| compound | system | functional | remark | shortest Mn-Ru distance from the solute [Å] | shortest Mn-C distance from the solute [Å] | Bader charge of the Mn solute [e] | Hirshfeld magnetic moment of the Mn solute [μB] | Voronoi volume of the Mn solute [Å³] |
|---|---|---|---|---|---|---|---|---|
| Mn at the coincidence interface of Ru(0001) with two sheets of graphene | ground-state site, one solute per 0.82 nm², 13:16 surface-cell ratio, relative rotation 13.9°, graphene under -1% and -1% strain | r2SCAN+rVV10 | an idealized interface, with no sites tried inside the graphene | 2.64 | 2.85 | 0.76 | 3.71 | 14.7 |